DFT results

Mn<sub>3</sub>Co<sub>3</sub>Ge<sub>2</sub>Te<sub>4</sub> (P-6m2); r2SCAN; bulk modulus 32 GPa
Mg<sub>7</sub>Sc<sub>3</sub>N<sub>2</sub> (P-3m1); r2SCAN; bulk modulus 61 GPa
OsS2 (Pnnm); r2SCAN; bulk modulus 182 GPa
AlOs<sub>3</sub>Sc<sub>2</sub> (P6<sub>3</sub>/mmc); r2SCAN; bulk modulus 204 GPa
CuRu<sub>5</sub>V<sub>3</sub>Ge (Cm); r2SCAN; bulk modulus 263 GPa
Ag2BeSiO4 (I-4); r2SCAN; bulk modulus 141 GPa
Ti<sub>2</sub>Hf<sub>2</sub>Cu<sub>3</sub>Li<sub>5</sub>O<sub>12</sub> (C2); r2SCAN; bulk modulus 94 GPa
SrAgAl3 (I4mm); r2SCAN; bulk modulus 64 GPa
HfPtSi (F-43m); r2SCAN; bulk modulus 174 GPa
Ti<sub>2</sub>HfB<sub>6</sub> (P6/mmm); r2SCAN+rVV10; bulk modulus 261 GPa
Cs6TlGaSb4 (P21/m); r2SCAN; bulk modulus 11 GPa
Al<sub>2</sub>Mo<sub>3</sub>Ge<sub>4</sub> (C2); r2SCAN; bulk modulus 178 GPa
tetragonal NdMn2Ge2 (No. 139); r2SCAN; bulk modulus 83 GPa
Ta<sub>5</sub>As<sub>4</sub>Se (P-6m2); PBEsol; bulk modulus 186 GPa
Bi<sub>6</sub>Ca<sub>4</sub>O<sub>13</sub> (Amm2); r2SCAN; bulk modulus 64 GPa
Cu<sub>3</sub>Pd<sub>2</sub> (C2/m); r2SCAN; bulk modulus 171 GPa
Ba2Mg4BiSb3 (P-3m1); r2SCAN; bulk modulus 39 GPa
Ge3P4 (P-43m); r2SCAN; bulk modulus 64 GPa
GaAl(H<sub>2</sub>S)BrCl<sub>5</sub>·H<sub>2</sub>O (P1); r2SCAN; bulk modulus 5 GPa
ordered YSe<sub>0.2</sub>S<sub>0.8</sub> (I4/m); r2SCAN; bulk modulus 96 GPa
AlRu<sub>2</sub>Ge (Fm-3m); r2SCAN; bulk modulus 234 GPa
CsRbGa<sub>2</sub>TaO<sub>9</sub>As (P2<sub>1</sub>2<sub>1</sub>2<sub>1</sub>); r2SCAN; bulk modulus 38 GPa
Ru<sub>3</sub>Sc<sub>3</sub>GeSi<sub>2</sub> (P-62m); r2SCAN; bulk modulus 165 GPa
Sr2Y4Cu2Fe2O13 (C2/c); r2SCAN+U; bulk modulus 139 GPa